MoSn4S10 (P-3m1, trigonal) / vdW-DF-cx (remark: doubtful: the average over energy may be far from the value at the Fermi level itself, and can even change the other way) / electronic DOS in a window of about ±0.4 eV centered on the Fermi energy 0.205 states/eV per atom
orthorhombic lanthanum vanadium trioxide, FM / PBE / electronic DOS in a window of about ±0.4 eV centered on the Fermi energy 0.493 states/eV per atom / DOS spin polarization near E_F 96.85 %
W6Ir5Pt (Pmm2, orthorhombic), at 5 GPa / revTPSS / electronic DOS in a window of about ±0.4 eV centered on the Fermi energy 0.559 states/eV per atom
MoPt2Si3 (Pmc21) / PBEsol / electronic DOS in a window of about ±0.4 eV centered on the Fermi energy 0.211 states/eV per atom
TaNb2Ru9 (P4/mmm, tetragonal), under uniaxial strain of -2.4% in the [110] direction / optB88-vdW / electronic DOS in a window of about ±0.4 eV centered on the Fermi energy 1.095 states/eV per atom
W5HfSi9 (Fmm2, orthorhombic) / PBE / electronic DOS in a window of about ±0.4 eV centered on the Fermi energy 0.182 states/eV per atom
CdCoO3 (Pm-3m, cubic) / PBEsol / electronic DOS in a window of about ±0.4 eV centered on the Fermi energy 0.709 states/eV per atom / DOS spin polarization near E_F -73.63 % / maximum atom-resolved spin moment 1.745 Bohr magnetons / energy difference ΔE with respect to the P4/mmm phase 5.40 meV atom⁻¹
ordered W0.25Mo0.75Te2 (Pm, monoclinic), at 8 GPa / LDA / electronic DOS in a window of about ±0.4 eV centered on the Fermi energy 0.340 states/eV per atom